Simulation summary

- Ti2NbVN4 [R3m], (10-10)-plane biaxial strain: +1.5%: BLYP density of states within about 0.2 eV of the Fermi energy 0.530 states/eV per atom
- SnC3 [Imm2]: DFT-PBE density of states within about 0.2 eV of the Fermi energy 0.228 states/eV per atom
- ordered Hf0.8Zr0.2N [R-3m], (010)-plane biaxial strain: +3%: AM05 density of states within about 0.2 eV of the Fermi energy 0.302 states/eV per atom, energy difference ΔE with respect to the unstrained lattice 33.18 meV/atom, average in-plane stress (tensile positive) 14.73 GPa
- WSi [P-6m2]: DFT-PBEsol density of states within about 0.2 eV of the Fermi energy 0.322 states/eV per atom, mean carrier speed at the Fermi energy 4.864 10⁵ m/s
- KGdIr2S6 [P4/mmm], 2 GPa: DFT-PBE density of states within about 0.2 eV of the Fermi energy 0.751 states/eV per atom, spin polarization P close to the Fermi level 3.43 %
- PtNiCu2 [R3m]: LAK density of states within about 0.2 eV of the Fermi energy 0.517 states/eV per atom, mean carrier speed at the Fermi energy 5.145 10⁵ m/s, spin polarization P close to the Fermi level -42.02 %, largest local spin magnetic moment μ_spin 0.967 Bohr magnetons
- ordered Mn2Ga0.5Al0.5B2 [Cmmm], (010)-plane biaxial strain: -1%: DFT-PBEsol density of states within about 0.2 eV of the Fermi energy 0.583 states/eV per atom, spin polarization P close to the Fermi level 14.24 %, largest local spin magnetic moment μ_spin 0.343 Bohr magnetons, energy difference ΔE with respect to the unstrained lattice 2.559 meV/atom, average in-plane stress (tensile positive) -3.958 GPa
- ZrTa2WC4 [Cmmm], (010)-plane biaxial strain: +3%: DFT-r2SCAN density of states within about 0.2 eV of the Fermi energy 0.312 states/eV per atom
- Ta2SiN [P4/mmm]: DFT-PBEsol density of states within about 0.2 eV of the Fermi energy 0.511 states/eV per atom, mean carrier speed at the Fermi energy 6.478 10⁵ m/s
- PbSiCSn [Pmm2], in the GeSiCSn lattice: DFT-PBE density of states within about 0.2 eV of the Fermi energy 0.272 states/eV per atom
- CrN [P-6m2]: PW91 density of states within about 0.2 eV of the Fermi energy 0.710 states/eV per atom, mean carrier speed at the Fermi energy 3.304 10⁵ m/s
- PbBi2RuO6 [Pmm2]: optB86b-vdW density of states within about 0.2 eV of the Fermi energy 0.242 states/eV per atom